Q: What does r2SCAN+rVV10 give for orthorhombic BaSrMgBi₂ in Cmc2₁?
A: The average Ba vibrational frequency ωav is 72 cm^-1, the average Sr vibrational frequency ωav is 108 cm^-1, the average Mg vibrational frequency ωav is 198 cm^-1 and the average Bi vibrational frequency ωav is 70 cm^-1.

Task: estimate the r2SCAN+U result for Ca2NiPtO6 in P21/c.
Answer: phonon band center 320 cm^-1, Debye temperature from the mean phonon frequency 614 K, max. phononic bandgap width 20 cm^-1, E_ZPE 59.5 meV per atom and gravimetric heat capacity at constant volume (298 K) 0.466 J/g·K

Task: estimate the r2SCAN+U result for triclinic Ba₂YMoO₆ in P1̄.
Answer: average Ba vibrational frequency ωav 93 cm^-1, average Y vibrational frequency ωav 207 cm^-1, average Mo vibrational frequency ωav 256 cm^-1 and average O vibrational frequency ωav 356 cm^-1

Q: What does r²SCAN give for orthorhombic Ba₂ReO₅ in Pnma?
A: The average Ba vibrational frequency ωav is 98 cm^-1, the average Re vibrational frequency ωav is 187 cm^-1 and the average O vibrational frequency ωav is 390 cm^-1.